Simulation summary

aqueous Si(OH)2F-OSiH3 + HF2⁻ reaction (Si–O cleavage, SiO2 cluster model), 6 further explicit waters, etchant at 1 mol/L, associative path by PBE0-D3(BJ)/SMD//B3LYP-D4 (remark: this method missed its lab check) -> Gibbs free energy barrier at 25 °C (largest rise from the reactants or any preceding minimum) 37.5 kJ/mol, log10 of the Eyring rate constant per bond (s⁻¹) at 25 °C and 1 M etchant 6.2
alpha-Al2O3 in R-3c, C on Al's site next to Ge on Al's site, charge +1, spin 1/2, about C3 symmetry, nucleus: Al with 6 O at 1.88 to 1.96 Å, 2.75 Å from the atom with the most spin by HSE06 (remark: the isotropic part lacks core polarization) -> smallest-magnitude principal component of A(²⁷Al) -3.64 MHz, aluminum-27 A-tensor principal value ranked second by magnitude -8.38 MHz, principal ²⁷Al hyperfine coupling of largest magnitude -8.38 MHz